Simulation summary

Task: estimate the r2SCAN+D3(BJ)-ATM result for the (110) facet of W-Ru-Zn compound WRu2Zn [P4/mmm] (film thickness 4.3 Å).
Answer: surface energy per unit area 2.66 J/m²

Task: estimate the GGA-PBEsol result for a Mn dopant on a Co site (16-fold site) in Fe-Co compound FeCo2 [R3m] (1/16 substitution).
Answer: unit cell dimension a 4.575 Å, lattice constant c 11.04 Å, ⟨d⟩ from the doped site to its 16 NNs 2.717 Å and change in average atomic volume 0.614 %

Task: estimate the LAK result for the Sc2BiSbO8 (100) surface [Cmmm] (film thickness 10.0 Å).
Answer: E_vac − EF 7.49 eV

Task: estimate the GGA-PBEsol result for Sc6Sn2O [P-3m1] (remark: without LO-TO splitting).
Answer: top zone-centre optical mode 410 cm-1

Q: What does HSE give for a Pd dopant on a Rh site (site 1 of 2) in Ru-Rh-Pt compound RuRh4Pt7 [P-3m1] (25% Pd doping)?
A: The average DOS within approximately ±0.4 eV of the Fermi level is 1.090 states/eV per atom.

Q: What does PBEsol+DMFT give for the iron tin fluoride Fe2SnF6 [C2/m]?
A: The maximum dynamically screened moment of a d shell in the paramagnetic state is 3.910 μ_B and the largest instantaneous d-shell magnetic moment is 3.923 μ_B.

Task: estimate the PBEsol+DMFT result for the Ti-Fe-Al compound Ti3Fe2Al [P4/mmm].
Answer: maximum dynamically screened moment of a d shell in the paramagnetic state 0.288 μ_B, largest instantaneous d-shell magnetic moment 1.698 μ_B and effective mass enhancement 1.350

Task: estimate the LDA result for the strontium magnesium phosphide Sr3MgP [Pm-3m].
Answer: average DOS within approximately ±0.4 eV of the Fermi level 0.920 states/eV per atom

Task: estimate the GGA-PBEsol result for the La-Ni-Zn compound La2Ni2Zn [Immm].
Answer: cell volume per atom 19.5 Å3/atom

Q: What does HSE06+D3(BJ) give for a 2D slab of tantalum nickel telluride TaNi2Te2 [Pnma] (2 monolayers)?
A: The average DOS within approximately ±0.2 eV of the Fermi level is 0.338 states/eV per atom.

Q: What does MACE-MPA-0 (machine-learned potential) give for the V-Co compound VCo [Pm-3m]?
A: The cell volume per atom is 12.0 Å3/atom.

Q: What does WC give for a neutral Ge vacancy defect (site 5 of 5) in tin germanide SnGe11 [C222] (tin-rich, 24 atoms/cell) (remark: doubtful: it includes the strain energy of another functional's geometry)?
A: The energy of formation is 2.25 eV.

Q: What does optPBE-vdW give for a Ni dopant on an Au site (6-fold site) in Y-Au compound YAu5 [F-43m] (5% Ni doping)?
A: The average DOS within approximately ±0.4 eV of the Fermi level is 0.484 states/eV per atom.

Q: What does r²SCAN give for neutral interstitial F in Cs3TeO4F [P-43m] (supercell size: 36 atoms, reference: pure elements)?
A: The energy of formation is -1.50 eV.

Task: estimate the r²SCAN result for the (101) surface of Ta4NiP [P4/mcc] (5.7 Å film).
Answer: E_vac − EF 4.12 eV

Task: estimate the r2SCAN+rVV10 result for the (100) facet of lutetium scandium oxide LuScO3 [Pnma] (film thickness 8.4 Å).
Answer: ionization potential (IP) 6.08 eV